Calculated properties

HISS gives a C dangling bond back-bonded to three Si atoms near the interface of SiO2 on the polar faces of 4H-SiC (model 3) (0.9 Å inside 4H-SiC from interface 2, SiO2/4H-SiC on the (000-1) C face) (remark: one site in one model; one charge is only metastable; the same calculation in HSE06 failed its lab check) an ε(+1/0) − E_VBM, 4H-SiC of -0.09 eV.